DFT results

formula & symmetry & method & result \\
\hline
MgHF & Cmmm & HSE06 hybrid DFT & density 2.322 g/cm^3; average nearest-neighbor distance 1.960 angstrom \\
YPtSiGe & Amm2 & r2SCAN meta-GGA & density 8.490 g/cm^3; average nearest-neighbor distance 2.582 angstrom; length of lattice vector a 8.437 angstrom; b lattice parameter 4.104 angstrom; unit-cell parameter c 17.38 angstrom \\